Compound  Symmetry  Theory  Density of states within about 0.4 eV of the Fermi level [states/eV per atom]  Spin polarisation near the Fermi level [%]  Shear modulus (Hill average) [GPa]  Young's modulus (Hill average) [GPa]  Elastic constant C11 [GPa]  Elastic constant C12 [GPa]
Cr4AgCdSe8  #216  DFT-PBEsol  0.325  73.96  17.27  48.21  96.74  67.19